## WO2(OH)-OWO2OH dissolved in water, before the bond indicated by the dash is attacked
ωB97M-V/SMD//B3LYP-D4 results
Wiberg bond order (WBO) of the tungsten–oxygen bond to the leaving group: 0.80
IAO partial charge of the central W: 2.16 e
net atomic charge of the leaving O from IAO population analysis: -0.81 e
HOMO energy: -11.310 eV
orbital energy of the possibly diffuse LUMO: 0.129 eV